Computed values

We ran r2SCAN meta-GGA on Ba$_{8}$In$_{6}$O$_{17}$ (barium indium oxide) (#12) and found that its mean Bader charge (Ba) is 1.54 e, its mean Bader charge (In) is 1.82 e and its mean Bader charge (O) is -1.37 e.

We ran r2SCAN+rVV10 on CsDyS2 (P63/mmc) and found that its mean Bader charge (Cs) is 0.78 e, its mean Bader charge (Dy) is 1.97 e and its mean Bader charge (S) is -1.38 e.

When SrAlSi$_{5}$O$_{2}$N$_{7}$ (#1) is calculated with r2SCAN meta-GGA, the mean Bader charge (Sr) is 1.65 e, the mean Bader charge (Al) is 2.53 e, the mean Bader charge (Si) is 3.22 e, the mean Bader charge (O) is -1.71 e and the mean Bader charge (N) is -2.41 e.

When Rh$_{2}$HfSn intermetallic (#139) is calculated with r2SCAN meta-GGA, the mean Bader charge (Rh) is -0.98 e, the mean Bader charge (Hf) is 1.69 e and the mean Bader charge (Sn) is 0.28 e.

We ran r2SCAN+rVV10 on MgZn$_{2}$Br$_{6}$ (magnesium zinc bromide) (#15) and found that its mean Bader charge (Mg) is 1.71 e, its mean Bader charge (Zn) is 1.03 e and its mean Bader charge (Br) is -0.63 e.

We ran r2SCAN+U on FeV5O12 (P1) and found that its mean Bader charge (Fe) is 1.59 e, its mean Bader charge (V) is 2.21 e and its mean Bader charge (O) is -1.05 e.

We ran r2SCAN meta-GGA on Mg7Pd2Ga2 (C2/m) and found that its mean Bader charge (Mg) is 1.41 e, its mean Bader charge (Pd) is -3.29 e and its mean Bader charge (Ga) is -1.65 e.

We ran r2SCAN+rVV10 on Cs$_{2}$BaCdBi$_{2}$ intermetallic (#26) and found that its mean Bader charge (Cs) is 0.63 e, its mean Bader charge (Ba) is 1.27 e, its mean Bader charge (Cd) is 0.07 e and its mean Bader charge (Bi) is -1.30 e.

We ran r2SCAN+rVV10 on Tl$_{2}$HfSb$_{2}$O$_{6}$ (#12) and found that its mean Bader charge (Tl) is 0.70 e, its mean Bader charge (Hf) is 2.76 e, its mean Bader charge (Sb) is 1.83 e and its mean Bader charge (O) is -1.30 e.

When Np(IO$_{3}$)$_{4}$ (#86) is calculated with r2SCAN+rVV10, the mean Bader charge (Np) is 2.70 e, the mean Bader charge (I) is 2.71 e and the mean Bader charge (O) is -1.13 e.

We ran r2SCAN meta-GGA on CaIr2AlSi (P4/nmm) and found that its mean Bader charge (Ca) is 1.43 e, its mean Bader charge (Ir) is -2.28 e, its mean Bader charge (Al) is 1.93 e and its mean Bader charge (Si) is 1.21 e.

When Ba2CaMoO6 (C2/m) is calculated with r2SCAN meta-GGA, the mean Bader charge (Ba) is 1.60 e, the mean Bader charge (Ca) is 1.57 e, the mean Bader charge (Mo) is 2.88 e and the mean Bader charge (O) is -1.27 e.

When C₁₂H₁₄AgN₃O₃S (Pc) is calculated with r2SCAN+rVV10, the mean Bader charge (Ag) is 0.64 e, the mean Bader charge (C) is 0.19 e, the mean Bader charge (O) is -1.41 e, the mean Bader charge (N) is -1.28 e, the mean Bader charge (H) is 0.13 e and the mean Bader charge (S) is 3.39 e.

When Ba$_{2}$ZnInN (barium zinc indium nitride) (#11) is calculated with r2SCAN+rVV10, the mean Bader charge (Ba) is 1.26 e, the mean Bader charge (Zn) is -0.06 e, the mean Bader charge (In) is -0.76 e and the mean Bader charge (N) is -1.70 e.

When FePd$_{4}$Pt$_{3}$ intermetallic (#59) is calculated with r2SCAN meta-GGA, the mean Bader charge (Fe) is 0.98 e, the mean Bader charge (Pd) is -0.04 e and the mean Bader charge (Pt) is -0.28 e.

When Ca$_{5}$Ag$_{4}$Zn intermetallic (#123) is calculated with r2SCAN meta-GGA, the mean Bader charge (Ca) is 1.33 e, the mean Bader charge (Ag) is -1.33 e and the mean Bader charge (Zn) is -1.29 e.